Task: estimate the BEEF-vdW result for the (010) facet of Co2FeScSb2 in Pmn2_1, No. 31 (8.2 Å thick).
Answer: work function 4.03 eV

Task: estimate the r²SCAN+rVV10 result for the (110) surface of MgRuCoSi in F-43m (10.3 Å film).
Answer: work function 4.33 eV